thermal Ni(tmeda)Cl2/N2H4 ALD process for Ni on Ni(111), doses: 10 Pa for 2 s then 100 Pa for 10 s, with 5 s purges, tmeda: tetramethylethylenediamine / a mean-field microkinetic model on rev-vdW-DF2 (worse than guessing on published processes) (remark: this model missed its lab check; the model has no sink for the precursor's carbon, so any that stays limits growth; saturation is unsure, as dense layers rebuild the surface; self-limited growth) / net Ni atom uptake per ALD cycle at 300 °C: 1.1 atoms/nm² / net Ni atom uptake per ALD cycle at 400 °C: 2.9 atoms/nm²
thermal ALD of NiSi on Ni/Si-terminated NiSi(010) (axes b < a < c) from NiCp(NO), then SiCl4, then H2, doses: 10 Pa for 2 s then 100 Pa for 10 s then 100 Pa for 10 s, with 5 s purges / a mean-field microkinetic model on r²SCAN+rVV10//rev-vdW-DF2 (worse than guessing on published processes) (remark: this model missed its lab check; growth from the precursor alone may be false; the model has no sink for the precursor's carbon, so any that stays limits growth; saturation is unsure, as dense layers rebuild the surface; no growth of NiSi, with solid Si3N4 favoured; that may be false, as this functional puts deposition too far uphill; not yet steady) / net Ni atom uptake per ALD cycle at 200 °C: 0.021 atoms/nm² / net Si atom uptake per ALD cycle at 200 °C: 0.0099 atoms/nm²